Compound  Theory  Remark  lg(k∞/s⁻¹) at T = 200 °C  lg(k∞/s⁻¹) at T = 300 °C  lg(k∞/s⁻¹) at T = 400 °C
gas-phase reaction ZnMe(NEt2) → ZnHMe + EtN=CHMe  transition-state theory on CCSD(T)//PBE0-D3(BJ)  not checked against measurements  -5.3  -2.0  0.4